4H-SiC, Zn_{i}, 4H polytype, +2 charge state, defect concentration 1×10²⁰ cm⁻³, free-carrier scattering neglected / PBEsol (partly with r²SCAN force constants) + T-matrix and Boltzmann transport (remark: the same calculation in r2SCAN missed its lab check on dopants that give free carriers; the defect's scattering is probably a little low) / mean phonon-defect scattering rate (2 THz): 0.68 ns⁻¹ / mean phonon-defect scattering rate (3 THz): 5.5 ns⁻¹ / mean phonon-defect scattering rate (4 THz): 45 ns⁻¹ / mean phonon-defect scattering rate (6 THz): 210 ns⁻¹ / mean phonon-defect scattering rate (8 THz): 110 ns⁻¹ / mean phonon-defect scattering rate (12 THz): 130 ns⁻¹
β-Ga2O3, Er_{Ga}, octahedral Ga position, charge q = 0, defect density 1e20 cm⁻³ / r²SCAN + T-matrix and Boltzmann transport (remark: this method missed its lab check; the longest shear waves are probably too slow) / mean phonon-defect scattering rate (1 THz): 0.62 ns⁻¹
cubic BN, Ta_{B}, defects of charge +2 at 1 × 10²⁰ cm⁻³, no scattering by free electrons or holes / HSE06 (partly with r²SCAN force constants) + T-matrix and Boltzmann transport (remark: the same calculation in r2SCAN missed its lab check on dopants that give free carriers; the defect's scattering is probably a little low; from a small supercell, whose images affect the defect strongly) / mean phonon-defect scattering rate (3 THz): 49 ns⁻¹ / mean phonon-defect scattering rate (4 THz): 1400 ns⁻¹ / mean phonon-defect scattering rate (6 THz): 64 ns⁻¹ / mean phonon-defect scattering rate (8 THz): 64 ns⁻¹ / mean phonon-defect scattering rate (12 THz): 120 ns⁻¹ / mean phonon-defect scattering rate (16 THz): 140 ns⁻¹
diamond cubic Si [Fd-3m, no. 227], Li_{Si}, 1 × 10^20 defects per cm^3, each with charge -1 and 2 unpaired electrons, no phonon scattering by free carriers / HSE06 (partly with r²SCAN force constants) + T-matrix and Boltzmann transport (remark: the same calculation in r2SCAN missed its lab check on dopants that give free carriers; leaves out scattering by the defect's spin or reorientation; rough, as its electronic state depends on the k-points; rough, as an atom is too loosely held to be harmonic) / mean phonon-defect scattering rate (1 THz): 350 ns⁻¹ / mean phonon-defect scattering rate (1.5 THz): 7.7 ns⁻¹ / mean phonon-defect scattering rate (2 THz): 29 ns⁻¹ / mean phonon-defect scattering rate (3 THz): 290 ns⁻¹ / mean phonon-defect scattering rate (4 THz): 150 ns⁻¹ / mean phonon-defect scattering rate (6 THz): 150 ns⁻¹
2H-AlN, Fe_{i}, 1 × 10^20 defects per cm^3, each with charge +1 and 3 unpaired electrons, no phonon scattering by free carriers / PBEsol (partly with r²SCAN force constants) + T-matrix and Boltzmann transport (remark: the same calculation in r2SCAN missed its lab check on dopants that give free carriers; the defect's scattering is probably a little low; leaves out scattering by the defect's spin or reorientation) / mean phonon-defect scattering rate (2 THz): 1.2 ns⁻¹ / mean phonon-defect scattering rate (3 THz): 9.1 ns⁻¹ / mean phonon-defect scattering rate (4 THz): 69 ns⁻¹ / mean phonon-defect scattering rate (6 THz): 180 ns⁻¹ / mean phonon-defect scattering rate (8 THz): 120 ns⁻¹ / mean phonon-defect scattering rate (12 THz): 120 ns⁻¹
zincite (ZnO), La_{Zn}, defects of charge +1 at 1 × 10²⁰ cm⁻³, no scattering by free electrons or holes / HSE06 (partly with r²SCAN force constants) + T-matrix and Boltzmann transport (remark: the same calculation in r2SCAN missed its lab check on dopants that give free carriers; the defect's scattering is probably a little low; the longest shear waves are probably too slow) / mean phonon-defect scattering rate (0.5 THz): 0.20 ns⁻¹ / mean phonon-defect scattering rate (1 THz): 4.4 ns⁻¹
zinc-blende GaAs [F-43m, no. 216], Ta_{Ga}, defect conc. 1E20/cm³, zero charge, 2 unpaired e⁻ / r²SCAN + T-matrix and Boltzmann transport (remark: this method missed its lab check; leaves out scattering by the defect's spin or reorientation) / mean phonon-defect scattering rate (0.5 THz): 0.053 ns⁻¹ / mean phonon-defect scattering rate (1 THz): 1.1 ns⁻¹ / mean phonon-defect scattering rate (1.5 THz): 13 ns⁻¹ / mean phonon-defect scattering rate (2 THz): 76 ns⁻¹ / mean phonon-defect scattering rate (3 THz): 34 ns⁻¹ / mean phonon-defect scattering rate (4 THz): 9.5 ns⁻¹
corundum (Al2O3), Ca_{Al}, defects of charge -1 at 1 × 10²⁰ cm⁻³, no scattering by free electrons or holes / r²SCAN + T-matrix and Boltzmann transport (remark: this method missed its lab check on dopants that give free carriers; the defect's scattering is probably a little low) / mean phonon-defect scattering rate (2 THz): 0.53 ns⁻¹ / mean phonon-defect scattering rate (3 THz): 3.4 ns⁻¹ / mean phonon-defect scattering rate (4 THz): 18 ns⁻¹ / mean phonon-defect scattering rate (6 THz): 150 ns⁻¹ / mean phonon-defect scattering rate (8 THz): 120 ns⁻¹ / mean phonon-defect scattering rate (12 THz): 160 ns⁻¹